Formula  Space group  System  Functional  Remark  Surface formation energy [J/m^2]
(110) Ba2C3 surface  C2/m  -  r2SCAN+rVV10  -  0.77
(105) CdGa2Al2SiSb6 surface  I-42d  -  r2SCAN+rVV10  may be polar  0.75
CsAuGa2S4  P2/m  (001) surface, another cut  r2SCAN+rVV10  may be polar  0.41
(110) Hg4Ge23 surface  Pm-3n  -  DFT (r2SCAN)  -  0.95
Fe5Co3  Im-3m  (110) surface  DFT (r2SCAN)  -  2.71
(12-1) Rb2Ta2WTeO12 surface  C2/m  -  DFT (r2SCAN)  perhaps lowered by a distortion  1.03
(01-13) KHf2As3 surface  P-3m1  -  r2SCAN+rVV10  -  0.77
Ti3VC3N  Pmmm  (102) surface  DFT (r2SCAN)  -  1.55
PdV2O6  P-1  (010) surface  r2SCAN+U+rVV10  -  0.31
Cs2TlAgCl6  Fm-3m  (111) surface  r2SCAN+rVV10  -  0.33
(001) Ta5W2C5 surface  P4/nmm  -  DFT (r2SCAN)  -  1.60
(001) PbGa2S4 surface  Fddd  -  r2SCAN+rVV10  -  0.39
(100) TlLaMo2O8 surface  I-4  -  DFT (r2SCAN)  -  0.55
(01-11) BaBe2As2 surface  P-3m1  -  r2SCAN+rVV10  -  0.38
(310) Cs3ZnCl5 surface  I4/mcm  -  DFT (r2SCAN)  -  0.18
(021) MgCuGa2 surface  Cmcm  -  DFT (r2SCAN)  -  0.97